rhombohedral ordered Sc0.75Al0.25N in R-3m, point defect Hg_Al, 1 of 4 replaced / GGA-PBE (remark: doubtful: it includes the strain energy of another functional's geometry) / ΔE_sub 6.87 eV
trigonal Hg3Zn3Se3Te2S in P31m, no. 157, B dopant on a Zn site, 1/9 substitution / MACE-MPA-0 (machine-learned potential) / ΔE_sub 2.65 eV
Te5Se in P2, Sb substituting for Te (site 3 of 3), 1 in 20 / GGA-PBE (remark: doubtful) / ΔE_sub 0.08 eV
rhombohedral CdHgSTe in R3m, point defect Cu_Cd, 1 of 7 replaced / GGA-PBEsol / ΔE_sub 0.75 eV
2H-SiC in P63mc, B substituting for C, 1 in 18 / PET-OMat-S (machine-learned potential) / ΔE_sub 1.88 eV
tetragonal NiCuAl in I4mm, point defect In_Al, 1 of 9 replaced / GGA-PBEsol / ΔE_sub 1.37 eV
triclinic ordered Sb2Se1.5Te1.5 in P-1, point defect P_Se (6-fold site), 1 of 9 replaced / PBE+D3(BJ) (remark: doubtful) / ΔE_sub 1.05 eV
cubic tungsten trisulfide (WS3) in Pm-3m, point defect Mo_W, 1 of 8 replaced / PET-OMat-S (machine-learned potential) / ΔE_sub 0.06 eV
In2AlGaP2As2 in Fmm2, Pb substituting for Al, 1 in 4 / AM05 (remark: doubtful: it includes the strain energy of another functional's geometry) / ΔE_sub 1.79 eV
tetragonal WSi2 in I4/mmm, Nb substituting for W, under -2.4% of biaxial strain in the (001) plane, 1 in 9 / GGA-PBE / ΔE_sub -0.41 eV
rhombohedral TaNb2N3 in R32, point defect B_N, -1% biaxial strain in the (0001) plane, 1/12 doping / r²SCAN (remark: doubtful: it includes the strain energy of another functional's geometry) / ΔE_sub 3.55 eV
rhombohedral CoCuSi4 in R-3m, point defect Ag_Cu, 1 of 4 replaced / GGA-PBE / ΔE_sub 1.36 eV
trigonal Mg2ZnO3 in P-3m1, point defect Bi_Mg (site 3 of 3), 1 of 16 replaced / GGA-PBEsol / ΔE_sub 7.63 eV
orthorhombic NbW3S8 in Pmm2, point defect Br_S (site 3 of 4), 1 of 16 replaced / MACE-MPA-0 (machine-learned potential) (remark: doubtful: it includes the strain energy of another functional's geometry) / ΔE_sub 0.47 eV
monoclinic TaSnS2Se2 in Pm, point defect Sb_Se (next to 2 Sn and 1 Ta), 1 of 8 replaced / rev-vdW-DF2 / ΔE_sub 0.92 eV
tetragonal LaHg in P4/mmm, point defect Zn_Hg, +3% biaxial strain in the (001) plane, 1/16 doping / r²SCAN / ΔE_sub 0.52 eV